| Formula | Symmetry | Method | Result |
|---|---|---|---|
| In$_8$IrLa$_2$ | P4/mmm, No. 123 | r²SCAN | mean Bader charge (La) 1.24 e; mean Bader charge (Ir) -1.36 e; mean Bader charge (In) -0.14 e |
| Sn$_2$Pb$_2$LiK$_3$ | Cmcm, No. 63 | r²SCAN | electrons per atom (filled shells, K 3p) 6.0; band centre from the valence band top (filled shells, K 3p) -15.49 eV; electrons per atom (filled shells, Pb 6s) 1.7; band centre from the valence band top (filled shells, Pb 6s) -8.21 eV; electrons per atom (filled shells, Pb 6p) 2.9; band centre from the valence band top (filled shells, Pb 6p) -1.73 eV |
| CaB2C | P42/mbc | r²SCAN | formation energy -0.3 eV per atom |
| Tl$_3$Sr$_4$Li | R$\bar{3}$m, No. 166 | r²SCAN | plasma frequency 3.07 eV; rms Fermi velocity 5.13 ×10⁵ m/s; resistivity times mean free path 28.0 ×10⁻¹⁶ Ω m²; lowest plasma frequency 3.02 eV; highest plasma frequency 3.17 eV; resistivity times mean free path along best axis 26.1 ×10⁻¹⁶ Ω m² |
| AuTeBr$_7$ | P$\bar{1}$, No. 2 | r2SCAN+rVV10 | field gradient Vzz (Te) -15.9 ×10²¹ V/m²; field gradient's asymmetry (Te) 0.21 |
| AgMgSc$_2$ | P4mm, No. 99 | r²SCAN | nearest neighbours (Mg–Ag) 2.89 Å; nearest neighbours (Sc–Ag) 2.95 Å; nearest neighbours (Sc–Mg) 3.12 Å |
| Pt$_3$NiB | R$\bar{3}$m, No. 166 | r²SCAN | volume 14 Å³ per atom |
| LaFeO$_4$ | P$\bar{1}$, No. 2 | r2SCAN+U | distance to the next valence band of its spin 0.15 eV |
| Be$_2$RbCsAs$_2$ | Cm, No. 8 | r2SCAN+rVV10 | nearest neighbours (Be–As) 2.21 Å; nearest neighbours (Cs–Be) 3.42 Å; nearest neighbours (Rb–Be) 3.44 Å |
| Cu$_2$Mg$_2$Sr$_3$As$_4$ | P$\bar{3}$m1, No. 164 | HSE | calculated least direct gap 1.25 eV; calculated band gap with spin-orbit coupling 0.96 eV |
| W2Si | I4/mcm | r²SCAN | resistivity times mean free path along worst axis 12.3 ×10⁻¹⁶ Ω m² |
| Pt$_5$Ce | P6/mmm, No. 191 | r²SCAN | colour CIELAB (L*) 85; colour CIELAB (a*) -2; colour CIELAB (b*) 4; colour CIELAB (C*) 4 |